Simulation summary

C on O's site in beta-Ga2O3 (C2/m) (on the O site with 3 Ga neighbours at a mean 1.91 Å, net spin 1 μB at charge +3 and 0 μB at charge +2, in a metastable form at charge +3) was studied in r²SCAN (remark: it has rearranged away from the named sites; one charge is never the lowest (negative U); this method missed its lab check), where its transition level above valence band (+3/+2) equals 0.82 eV and its transition level below conduction band (+3/+2) equals 2.20 eV.
Within r²SCAN, F bound to the Ru vacancy in RuSi (ruthenium monosilicide) (Pm-3m, #221) (F with 3 Si and 1 Ru neighbors) is found to have a vibrational energy ħω of F in the fixed host (lowest of three modes) of 24 meV, a vibrational energy ħω of F in the fixed host (middle of three modes) of 31 meV and a vibrational energy ħω of F in the fixed host (highest of three modes) of 38 meV.
an unsupported 6-cation-layer (001) slab cleaved from ferroelectric o-ZrO2 (Pca21) (polar along c, 1 O removed from each face per 27 Å² cell and 2 F added per O removed, polarity labels refer to the as-cut slab) was studied in PBEsol on r2SCAN+rVV10 geometries (remark: not checked against measurements; the film left that phase as it relaxed, and what it became depends on the search; rough, as the bare film leaves this phase), where its energy change from the bare film (per O replaced by 2 F, taking up HF and giving off H2O, negative if favorable) equals -2.922 eV.
Within transition-state theory on rev-vdW-DF2//r2SCAN+rVV10 (no better than guessing on published processes), the initial uptake of Mo(CO)6 after the inhibitor benzaldehyde (100 Pa; a full layer wherever it stays) on adsorbate-free W(110) against non-crystalline Si3N4 with 4.3 NH2 and 4.3 NH per square nanometre (partial pressure of the precursor: 10 Pa) (remark: this method missed its lab check on sticking probabilities; first steps on ideal surfaces, not a film's selectivity; one patch of a glass that a learned potential made; the slab has a lower form; this approach missed its lab check on selectivity; uptake on W(110) is rough) is found to have a log10 of the uptake rate on W(110) over that on Si3N4 (150 °C) of 2.8, a log10 of the uptake rate on W(110) over that on Si3N4 (250 °C) of 1.8 and a log10 of the uptake rate on W(110) over that on Si3N4 (350 °C) of 1.0.